Simulation summary

## gas-phase dissociative ionization e⁻ + SiH3(hmds) → SiH2(hmds) + H⁺ + 2 e⁻, hmds: bis(trimethylsilyl)amido
PBE0-D3(BJ)//ωB97X-D3(BJ) results
remark: not checked against measurements
minimum energy thermochemically required for the reaction at 0 K: 17.29 eV

## interstitial H in amorphous In-Ga-Zn oxide (In:Ga:Zn = 1:2:1), 171-atom sample no. 3, Fermi level at the conduction band minimum, against ½H2
HISS results
remark: a learned potential made the glass; the activation energy is too high, to judge by measurements
E$_{form}$,min + E$_{mig}$ (long-range), charge +1: 1.07 eV

## alpha-quartz SiO$_2$, fluorine atom occupying an oxygen lattice site paired with a fluorine atom occupying an oxygen lattice site, charge -1, spin 1/2, about C1 symmetry, nucleus: Si with 3 O at 1.65 to 1.68 Å and 1 Si at 2.35 Å, 2.35 Å from the atom with the most spin
DD-PBE0 on HSE06 geometries results
remark: this charge is never the stable one
spin density integrated over the atom's Voronoi cell: 0.237 electrons

## amorphous InGaZnO4 of low density (4.75 g/cm³), O atom (of a hydroxyl; neighbours Zn at 2.03 Å (which has 4 O), Zn at 2.09 Å (4 O), In at 2.15 Å (5 O); H at 0.980 Å; 0.98 Å from the defect) at interstitial H (charge +1; as a hydroxyl; nearest metals Zn at 2.4 Å, In at 2.5 Å, Zn at 2.8 Å, Zn at 2.9 Å and Ga at 3.2 Å), 1 eV broadening, energy scale calibrated to ZnO's measured peak
r2SCAN with a full core hole results
remark: not checked against measurements; a learned potential made the glass; includes a lasting rearrangement of the glass
O K-edge absorption cross section at the 1st of 2 peaks: 0.96 Mb
X-ray absorption cross-section σ at the 2nd of 2 O K-edge peaks: 1.35 Mb

## wurtzite Al$_{0.75}$Sc$_{0.25}$N doped with 8.33% La on the cation sites, film orientation (0001), -3% biaxial strain, Al$_{32}$Sc$_{12}$La$_4$N$_{48}$ simulation cell, one quasi-random structure
r2SCAN+rVV10 results
remark: this method missed its lab check
thickness-extensional coupling factor squared, k_t²: 8.2 %

## aqueous-phase scission of the Si-C linkage by HF$_2$⁻ in the SiF$_3$-CH$_3$ cluster representing an organosilicate low-κ dielectric, 2 extra explicit H2O, [etchant] = 1 M, associative pathway
r2SCAN-D4/SMD//B3LYP-D4 results
remark: this method missed its lab check; the change with temperature is unreliable
log10 of the Eyring rate constant per bond (s⁻¹) at 80 °C and 1 M etchant: -3.7

## titanium-doped ZrO$_2$ in the polar Pca2_1 phase, Ti on 6.25% of cation sites, biaxially strained (-2%) (111) film, one Zr$_{30}$Ti$_2$O$_{64}$ special quasi-random supercell, monodomain state, direction 1 the long axis and direction 3 the polar axis, with P measured from fluorite
DFT (r2SCAN) results
remark: not checked against measurements
piezoelectric constant e$_{33}$: -2.07 C/m²
piezoelectric constant e$_{31}$: -1.97 C/m²
piezoelectric constant e$_{32}$: -2.32 C/m²
piezoelectric constant e$_{15}$: -0.33 C/m²
piezoelectric constant e$_{24}$: 0.81 C/m²

## reaction between 1 mol of MoBr$_4$ gas and 4/3 mol of (CH$_3$)$_3$CNH$_2$ gas giving 1 mol of solid Mo, 4/3 mol of CH$_3$C(CH$_2$)CH$_3$ gas, 2/3 mol of N$_2$ gas and 4 mol of HBr gas
CCSD(T) with measured sublimation enthalpies results
reaction enthalpy ΔH at T = 298 K: 1.31 eV

## a-Ta$_2$O$_5$, reaction Ta-O + H2 → Ta-H + H-O of one molecule with one Ta-O bond, for one representative 2.05 Å Ta–O bond, attacked Ta coordinated by 6 O, leaving O by 3 Ta, at 108° and 124° to the breaking bond
r2SCAN+rVV10 results
remark: a learned potential made the glass
zero-point correction ΔE$_{ZPE}$ for the intact molecule adjacent to the bond before reaction (vs. isolated molecule and pristine glass): 0.17 eV

## process TaI(g) + e⁻ → Ta(g) + I⁺(g) + 2e⁻
PBE0-D3(BJ)//ωB97X-D3(BJ) results
remark: not checked against measurements; includes a large, rough spin-orbit shift; a ground state's spin is unsure; an atom's spin-orbit lowering may be too small
minimum energy thermochemically required for the reaction at 0 K: 13.15 eV

## Cu [Fm-3m, no. 225], (111) cleavage through a layer of substitutional Ag on Cu sites, 4.52 Ag atoms/nm² (1 per 4 primitive surface cells), charge-neutral supercell, cleaved between atomic layers 2.06 Å apart
PBEsol on rescaled r2SCAN geometries results
remark: not checked against measurements
relaxed W$_{sep}$ (total for the two surfaces): 2.91 J/m^2

## sublimation Cu4(hmds)4(s) → Cu4(hmds)4(g), molecular solid crystallizing in P2/c, primitive cell containing 2 formula units
r2SCAN+rVV10//rev-vdW-DF2 results
remark: the same calculation in rev-vdW-DF2 missed its lab check on differences between like compounds
sublimation energy at 0 K without ZPE: 187.3 kJ/mol
subl. enthalpy (298 K, ΔE$_{static}$ − 2RT approximation): 182.4 kJ/mol

## gas-phase reaction YCp3(PMe3) → YCp3 + PMe3
a collision-limit estimate on ωB97M-V//PBE0-D3(BJ) results
remark: not checked against measurements
log10 of an upper bound on the high-pressure rate constant in s⁻¹ at 200 °C: 9.0
log10 of an upper bound on the high-pressure rate constant in s⁻¹ at 300 °C: 10.7
log10 of an upper bound on the high-pressure rate constant in s⁻¹ at 400 °C: 11.8

## single gas-phase pair of neutral Se and Ir atoms, lowest-energy state found, zero impact parameter, as a function of c.m. collision energy
scalar-relativistic ωB97M-V results
remark: not checked against measurements
r$_{min}$(E = 300 eV): 0.921 Å
r$_{min}$(E = 1000 eV): 0.682 Å
r$_{min}$(E = 3000 eV): 0.505 Å

## gas-phase reaction Al(N(CH3)2)2Cl → AlH(N(CH3)2)Cl + CH3NCH2
CCSD(T)//PBE0-D3(BJ) results
remark: the same calculation in ωB97M-V missed its lab check on main-group barriers
activation enthalpy ΔH‡ at 298 K, one step: 179.4 kJ/mol

## gas-phase dissociative electron attachment e⁻ + ScCl3(OMe2) → ScCl3⁻ + Me2O
r2SCAN-D4//ωB97X-D3(BJ) results
remark: not checked against measurements
minimum energy thermochemically required for the reaction at 0 K: -0.37 eV

## β-Si3N4(0001) with 6.0 OH and 6.0 NH per nm², reaction C4H12NOSi* + H* → C4H13NOSi at a full inhibitor layer of bis(dimethylamino)dimethylsilane (bound by SiMe2(NMe2)2 + H* → SiC4H12N* + C2H7N; 2.0 per nm²), 1.50 nm² cell
transition-state theory on rev-vdW-DF2//r2SCAN+rVV10 results
remark: r2SCAN+rVV10 missed its lab check on layers' densities and losses; the products lie above the transition state; the slab has a lower form
forward Arrhenius activation energy at 250 °C: 2.46 eV
log10 of the forward reaction rate constant in s⁻¹, T = 250 °C: -12.5

## m-HfO$_2$(-111)-supported Ag_3 cluster (bare support), no reaction with the surface
r2SCAN+rVV10 results
remark: this method missed its lab check
energy of the heaped or upright form less the flat-lying form: 0.32 eV

## HfSiO4 [I41/amd], vacancy of O next to a vacancy of O, charge -1, spin 1/2, about C1 symmetry, nucleus: Hf with 7 O at 2.11 to 2.28 Å, 3.49 Å from the atom with the most spin
hybrid DFT (HSE06) results
remark: hardly checked against measurements for such a metal; this charge is never the stable one; the orbital term is left out, and may be large; the isotropic part lacks core polarization
principal component of A(¹⁷⁷Hf) with the smallest absolute value: 36.6 MHz
principal component of A(¹⁷⁷Hf) with the second-largest magnitude: 41.3 MHz
¹⁷⁷Hf A-tensor eigenvalue of largest magnitude: 53.8 MHz

## Ni/Si-terminated NiSi(111): SiH$_3$OC(CH$_3$)(CHC(CH$_3$)(O))* -> SiH$_2$OC(CH$_3$)(CHC(CH$_3$)(O))* + H*
rev-vdW-DF2 results
remark: this method missed its lab check; a lower, chelated state may have been missed; the barrier may be too low, as DFT didn't follow the whole path
barrier height from the adsorbed reactant to the transition state: 0.16 eV

## gas-phase electron–SnCl$_3$(NC$_4$H$_8$) collision process yielding the SnCl$_2$(NC$_4$H$_8$)⁺ fragment ion, a neutral Cl atom and 2 free electrons, ligand: pyrrolidino
ωB97M-V//ωB97X-D3(BJ) results
remark: not checked against measurements
minimum energy thermochemically required for the reaction at 0 K: 11.17 eV

## RuO$_4$/hydroxylated m-ZrO$_2$(-111), bridging OH density 4.5 nm⁻², molecular adsorption, coverage 0.75 nm⁻²
ωB97M-V//r2SCAN+rVV10 results
remark: not checked against measurements; a bond of the surface opens
E$_{ad}$ (negative values indicate attraction to the surface): -1.06 eV

## filled skutterudite LaRu$_4$Sb$_{12}$, structure optimized with r2SCAN
r2SCAN with spin–orbit coupling + Boltzmann transport with a constant mean free path results
remark: the same calculation in r2SCAN missed its lab check
apparent charge-carrier density from the modulus of the mean Hall constant at 295 K: 0.448 ×10²² cm⁻³
μ$_H$(295 K) per nm of mean free path: 3.59 cm2/V·s

## isolated Co atom on suspended defect-free single-layer 2H-WSe$_2$, strained 2% biaxially in tension
r2SCAN+rVV10 results
remark: this method missed its lab check
E$_b$ at the lowest-energy site, relative to the free atom (positive = bound): 2.14 eV
saddle-point energy for permeation relative to the free atom: -1.17 eV
adsorption energy at the most stable site relative to bulk Co, negative if more stable than the bulk: 2.75 eV
energy change on moving one Co atom from the bulk to the transition state for crossing the sheet: 3.73 eV